crystal  space group  case  theory  WF [eV]
Ba3Al2GeSi  Imm2  (010) surface, 12.5 Å film  r2SCAN  3.12